First-principles data

Si3C [R3m, #160]
functional: PBE
lattice constant a: 3.407 Å
lattice constant c: 17.71 Å
density: 2.694 g/cm³
mean distance to the nearest neighbour: 2.031 Å
shortest distance from Si to its first shell of neighbours: 1.919 Å
longest distance from Si to its first shell of neighbours: 2.351 Å

CaMg14Nb [P-6m2]
functional: PBEsol
lattice constant a: 6.419 Å
lattice constant c: 10.17 Å
density: 2.165 g/cm³
mean distance to the nearest neighbour: 3.060 Å
shortest distance from Ca to its first shell of neighbours: 3.210 Å
longest distance from Ca to its first shell of neighbours: 3.243 Å

Tl4Ga4S3Se5 [P3m1, #156], (0001) biaxial strain, ε = -2%
functional: PBE+D3(BJ)
lattice constant a: 3.800 Å
lattice constant c: 32.71 Å
density: 6.444 g/cm³
mean distance to the nearest neighbour: 2.540 Å
shortest distance from Se to its first shell of neighbours: 2.490 Å
longest distance from Se to its first shell of neighbours: 2.669 Å

TaNbSi4 [P2, #3]
functional: PBEsol
lattice constant a: 4.771 Å
lattice constant b: 8.260 Å
lattice constant c: 6.568 Å
density: 7.433 g/cm³
mean distance to the nearest neighbour: 2.569 Å
β of the conventional cell: 90.00 °